ScSe in P63/mmc by SCAN (remark: doubtful: it includes the strain energy of another functional's geometry) -> formation energy from the elements -1.80 eV/atom
Zr2Ta2SeSTe6 in P3m1, #156, (1,1) superlattice by rev-vdW-DF2 -> formation energy from the elements -0.75 eV/atom
molybdenum monoboride in I41/amd, #141 by DFT-r2SCAN -> density of states N(E) averaged over approximately E_F ± 0.4 eV 0.334 states/eV per atom
Ir-Co-Ni compound Ir2CoNi in I-4m2, #119 by DFT-PBEsol -> formation energy from the elements 0.00 eV/atom
TiSnSe2S2 in P2/m, #10, (2,2) superlattice by rev-vdW-DF2 -> formation energy from the elements -0.80 eV/atom
niobium tungsten carbide (NbWC2) in Pmm2, #25, (1,1) superlattice by DFT-r2SCAN -> theoretical bandgap 0.00 eV
calcium magnesium nitride (Ca3MgN) in Pm-3m, #221 by PET-MAD-S 1.6 (machine-learned potential) -> V/N 24.9 Å3/atom
ZrCuSi in Pnma by PET-OMat-S (machine-learned potential) -> V/N 15.6 Å3/atom
Li2TaNbFe2Sn2 in P-4m2, #115, (1,1) superlattice by mBJ -> CBM effective mass 0.42 m₀
Hf-Ir-Rh compound Hf4Ir3Rh3 in Cmme, #67, (2,2) superlattice by DFT-r2SCAN -> average distance d_avg from Ir to the 14 nearest atoms 2.985 Å
Mg-Cd-Y compound Mg5Cd5Y2 in Pmmm, #47, (1,1) superlattice by DFT-PBEsol -> V/N 22.4 Å3/atom
CaLaTeSe in P4mm, #99, (4,4) superlattice by DFT-HSE06 -> V/N 30.3 Å3/atom
Tl2K2SeS in P21/c, 2 + 2 superlattice by PET-OMat-S (machine-learned potential) -> Hill shear modulus 7.01 GPa, Hill Young's modulus E_H 17.80 GPa, polycrystalline Poisson's ratio ν (Hill average) 0.270, longitudinal sound speed in the polycrystalline material 2.130 km/s, transverse sound velocity v_t of the polycrystalline aggregate 1.196 km/s, Debye characteristic temperature from elastic data 122.6 K
scandium hafnium zirconium nitride (Sc2HfZrN4) in P4/mmm, #123, (2,2) superlattice by optB88-vdW -> density of states N(E) averaged over approximately E_F ± 0.4 eV 0.224 states/eV per atom
Ag2SnAsP in P2/c, #13, (2,2) superlattice by DFT-r2SCAN -> formation energy from the elements 0.12 eV/atom
Ti4Mo in I4/m by DFT-r2SCAN -> formation energy from the elements -0.03 eV/atom
La2TeSO2 in Aem2, #39, (2,2) superlattice by DFT-r2SCAN -> D_calc 6.040 g/cc, mean nearest-neighbor separation 2.422 Å, unit-cell parameter a 6.174 Å, unit-cell parameter b 13.66 Å, c 6.121 Å, mean nearest-neighbour distance of S 2.438 Å
NaLiPbGeBr3Cl3 in R3, #146, (1,1) superlattice by PBEsol+D3 -> harmonic average of the effective mass of holes over crystal directions 2.250 m₀
Co4Pt2Al3Ga3 in Pmmm, 1 + 1 superlattice by SevenNet-0 (machine-learned potential) (remark: doubtful: it relaxed to a cell whose proportions differ from the given one's by over 8%) -> formation energy from the elements -0.58 eV/atom
zirconium diselenide in R3m, #160 by optB86b-vdW -> density of states N(E) averaged over approximately E_F ± 0.4 eV 0.552 states/eV per atom
praseodymium iron germanide (PrFeGe2) in Cmcm, #63 by DFT-PBEsol -> formation energy from the elements -0.58 eV/atom
V-W-Ir compound VWIr4 in P2/c, #13, (2,2) superlattice by PET-OMAD-S (machine-learned potential) -> Hill shear modulus 134.8 GPa, Hill Young's modulus E_H 353.9 GPa, polycrystalline Poisson's ratio ν (Hill average) 0.313, longitudinal sound speed in the polycrystalline material 5.003 km/s, transverse sound velocity v_t of the polycrystalline aggregate 2.612 km/s, Debye characteristic temperature from elastic data 360.5 K
ScGaInAlN4 in Pm, #6, (1,1) superlattice by DFT (LDA) (remark: doubtful: it includes the strain energy of another functional's geometry) -> formation energy from the elements -1.30 eV/atom
Ta-Cu-Ni-Pd compound TaCuNiPd in Pmm2, #25, (2,2) superlattice by DFT-r2SCAN -> D_calc 12.55 g/cc, mean nearest-neighbor separation 2.598 Å, unit-cell parameter a 4.427 Å, unit-cell parameter b 10.69 Å, c 4.580 Å, average distance d_avg from Ni to the 12 nearest atoms 2.661 Å
Li-Mg-Ir-Sn compound LiMgIr4Sn4 in Pmm2, #25, (1,1) superlattice by MACE-MPA-0 (machine-learned potential) -> formation energy from the elements -0.30 eV/atom
Ni2SnTe2, sheet by r2SCAN+rVV10 -> theoretical bandgap 0.00 eV
Ti-Fe-Ir-Al compound TiFeIrAl in F-43m, #216 by DFT-r2SCAN -> harmonic average of the effective mass of holes over crystal directions 0.354 m₀
Rb2SrCaAsP in Pmm2, #25, (1,1) superlattice by SCAN -> theoretical bandgap 1.61 eV
L12 NbIr3 by LAK (remark: doubtful: it includes the strain energy of another functional's geometry) -> formation energy from the elements -0.66 eV/atom
zirconium platinum silicide (ZrPtSi2) in Cmcm, #63 by DFT-PBEsol -> V/N 16.2 Å3/atom
Ni-Al compound Ni2Al in I4/mcm, #140 by DFT-r2SCAN -> theoretical bandgap 0.00 eV
niobium zirconium titanium silicide (Nb2ZrTiSi4) in Pm, #6 by DFT-r2SCAN -> V/N 15.7 Å3/atom